Calculated properties

[DFT-HSE06] HfTaNb2C4 (space group R3m), B substituting for C (next to 3 Hf and 3 Nb), 1 in 16: density of states within about 0.4 eV of the Fermi energy = 0.252 states/eV per atom